HSE06-D3//r2SCAN+rVV10 run on adsorption system of WCl5 on hydroxylated Al2O3(0001) (α phase), 15.3 bridging OH nm^-2, coverage 0.73 per nm², reacted: WOHCl5 (with OH from the surface, unbound) (remark: not checked against measurements; other products may be lower) finished: reactive adsorption energy from the gas (negative if exothermic) = -1.78 eV
rev-vdW-DF2//r2SCAN+rVV10 run on HCl adsorption on clean P4_2/mnm TiO2(110), coverage 0.87 per nm², reacted: split into Cl (on Ti) and H (on O), 1 Cl-H bond opened (remark: not checked against measurements; depends on the slab's thickness) finished: reactive adsorption energy from the gas (negative if exothermic) = -1.33 eV
RPBE run on B2H6 on an otherwise clean Ir(111) surface, coverage 0.98 per nm², reacted: split into B2H3 (on Ir) and 3 × H (on Ir), 4 B-H bonds opened (remark: the same calculation in r2SCAN+rVV10 missed its lab check) finished: reactive adsorption energy from the gas (negative if exothermic) = -1.88 eV
ωB97M-V//r2SCAN+rVV10 run on WCl5 on clean Si(100)-p(2×2) with buckled dimers, coverage 0.85 per nm², reacted: split into WCl3 (on Si) and 2 × Cl (on Si), 2 W-Cl bonds opened (remark: the same calculation in r2SCAN+rVV10 missed its lab check; other products may be lower) finished: reactive adsorption energy from the gas (negative if exothermic) = -5.00 eV
RPBE-D3//r2SCAN+rVV10 run on Si2H6 on dried a-SiO2, free OH density 1.4 × 10¹⁴ cm⁻², with strained, exposed Si, coverage 0.69 per nm², reacted: split into Si2H5 (on O) and H (on Si), 1 Si-H bond opened (remark: the same calculation in r2SCAN+rVV10 missed its lab check; one small patch, and a learned potential made the glass; the surface is metastable, as it has a lower form; other products may be lower) finished: reactive adsorption energy from the gas (negative if exothermic) = -2.44 eV
ωB97M-V//r2SCAN+rVV10 run on HI adsorption complex on OH-covered amorphous HfO2, with 6.7 OH groups/nm², coverage 0.84 per nm², reacted: split into I (on Hf) and H (on O), 1 I-H bond opened (remark: not checked against measurements; one small patch, and a learned potential made the glass; other products may be lower) finished: reactive adsorption energy from the gas (negative if exothermic) = -1.57 eV
rev-vdW-DF2//r2SCAN+rVV10 run on EtSH adsorbed on hydroxylated bixbyite Y2O3(111), with 3.1 bridging OH per nm², coverage 0.52 per nm², reacted: split into C2H5S (on Y) and H (on O), 1 S-H bond opened (remark: not checked against measurements; other products may be lower) finished: reactive adsorption energy from the gas (negative if exothermic) = -1.75 eV
HSE06-D3//r2SCAN+rVV10 run on WOCl4 on clean Ge(100)-p(2×2) with buckled dimers, coverage 0.78 per nm², reacted: split into WOCl3 (on Ge) and Cl (on Ge), 1 W-Cl bond opened (remark: the same calculation in r2SCAN+rVV10 missed its lab check; other products may be lower) finished: reactive adsorption energy from the gas (negative if exothermic) = -2.93 eV
r2SCAN+rVV10 run on HNMe2 adsorbed on TiN(111), with a full layer of O in the places of the next N, and H on one O in three, coverage 1.08 per nm², reacted: C2H8N (with H from the surface, unbound) (remark: not checked against measurements; an idealized termination; other products may be lower) finished: reactive adsorption energy from the gas (negative if exothermic) = -1.10 eV
vdW-DF2 run on XeF2 adsorbed on the Mo(110)(2×1)-O surface with O in threefold hollows at 1/2 ML, coverage 0.89 per nm², reacted: split into Xe (unbound) and 2 × F (on Mo), 2 Xe-F bonds opened (remark: not checked against measurements) finished: reactive adsorption energy from the gas (negative if exothermic) = -6.21 eV
RPBE-D3//r2SCAN+rVV10 run on SiCl4/Si0.5Ge0.5(100)-p(2×2), bare surface, buckled dimers, coverage 0.82 per nm², reacted: split into SiCl3 (on Ge) and Cl (on Si), 1 Si-Cl bond opened (remark: the same calculation in r2SCAN+rVV10 missed its lab check; one random arrangement of the alloy; other products may be lower) finished: reactive adsorption energy from the gas (negative if exothermic) = -1.93 eV
r2SCAN+rVV10 run on MeSO3H adsorbed on bare Ru(0001), coverage 0.99 per nm², reacted: split into CH3SO2 (on Ru) and OH (on Ru), 1 S-O bond opened (remark: this method missed its lab check; other products may be lower) finished: reactive adsorption energy from the gas (negative if exothermic) = -3.21 eV
ωB97M-V//r2SCAN+rVV10 run on SiHCl3/fluorinated β-Ga2O3(010) (F_t 2.9 nm⁻², F_br 8.7 nm⁻²), coverage 0.73 per nm², reacted: split into SiHFCl2 (with F from the surface, on Ga) and Cl (on Ga), 1 Si-Cl bond opened (remark: not checked against measurements; the surface is metastable, as it has a lower form; other products may be lower) finished: reactive adsorption energy from the gas (negative if exothermic) = -1.68 eV
r2SCAN+rVV10 run on O3 on a distorted clean cubic TaN(100) surface, coverage 0.65 per nm², reacted: split into 3 × O (on Ta), 2 O-O bonds opened (remark: this method missed its lab check; the thin slab distorts; the surface is metastable, as it has a lower form; other products may be lower) finished: reactive adsorption energy from the gas (negative if exothermic) = -15.47 eV
rev-vdW-DF2 run on Si2H6 on an otherwise clean Pt(111) surface, coverage 0.94 per nm², reacted: split into 2 × SiH (on Pt) and 4 × H (on Pt), 4 Si-H and 1 Si-Si bonds opened (remark: the same calculation in r2SCAN+rVV10 missed its lab check) finished: reactive adsorption energy from the gas (negative if exothermic) = -5.61 eV
RPBE-D3//r2SCAN+rVV10 run on hydroxylated bixbyite In2O3(111) (3.4 bridging OH per nm²) with adsorbed WF6, coverage 0.56 per nm², reacted: split into WF5 (on O) and F (on In), 1 W-F bond opened (remark: not checked against measurements; other products may be lower) finished: reactive adsorption energy from the gas (negative if exothermic) = -2.01 eV
r2SCAN+rVV10 run on Se(SiMe3)2 adsorbed on bare Cu(111), coverage 0.67 per nm², reacted: split into SeSiC3H9 (on Cu) and SiC3H9 (on Cu), 1 Se-Si bond opened (remark: this method missed its lab check; other products may be lower) finished: reactive adsorption energy from the gas (negative if exothermic) = -1.97 eV
r2SCAN+rVV10 run on O3 on an otherwise clean Co(0001) surface, coverage 1.19 per nm², reacted: split into 3 × O (on Co), 2 O-O bonds opened (remark: this method missed its lab check; other products may be lower) finished: reactive adsorption energy from the gas (negative if exothermic) = -10.23 eV
rev-vdW-DF2 run on CF3 adsorbed on bare NiSi(010), in the setting Pnma, whose b is the shortest axis, coverage 0.89 per nm², reacted: split into CF2 (on Si) and F (on Si), 1 C-F bond opened (remark: not checked against measurements; the thin slab distorts; the surface is metastable, as it has a lower form; other products may be lower) finished: reactive adsorption energy from the gas (negative if exothermic) = -3.96 eV
rev-vdW-DF2//r2SCAN+rVV10 run on SiMe3(NEt2) adsorbed on bare α-MoO3(010), coverage 0.77 per nm², reacted: its Si on 1 O, rearranged, and in the adsorbate 1 Si-C bond opened and 1 C-N bond formed (remark: not checked against measurements; electrons probably enter the slab's conduction band, so it's sensitive to the cell and method; other products may be lower) finished: reactive adsorption energy from the gas (negative if exothermic) = -2.36 eV
ωB97M-V//r2SCAN+rVV10 run on HBr adsorbed on bare rutile SnO2(110), coverage 0.78 per nm², reacted: split into Br (on Sn) and H (on O), 1 Br-H bond opened (remark: not checked against measurements; depends on the slab's thickness) finished: reactive adsorption energy from the gas (negative if exothermic) = -2.68 eV
HSE06-D3//r2SCAN+rVV10 run on TiCl4 adsorbed on hydroxylated monoclinic ZrO2(001), with 7.5 bridging OH per nm², coverage 0.93 per nm², reacted: split into TiCl3 (on O and Zr) and Cl (on Zr), 1 Ti-Cl bond opened (remark: not checked against measurements; other products may be lower) finished: reactive adsorption energy from the gas (negative if exothermic) = -2.44 eV
rev-vdW-DF2//r2SCAN+rVV10 run on InMe3 adsorbed on bare β-Si3N4(0001), coverage 0.67 per nm², reacted: split into In (on N) and 3 × CH3 (on Si), 3 In-C bonds opened (remark: not checked against measurements; the surface is metastable, as it has a lower form; other products may be lower) finished: reactive adsorption energy from the gas (negative if exothermic) = -6.59 eV
RPBE-D3//r2SCAN+rVV10 run on H2S on fluorinated wurtzite ZnO(0001) (5.6 bridging F/nm²), coverage 0.92 per nm², reacted: split into SH (on Zn) and H (on F), 1 S-H bond opened (remark: not checked against measurements; the slab has an unscreened polarization field; other products may be lower) finished: reactive adsorption energy from the gas (negative if exothermic) = -1.03 eV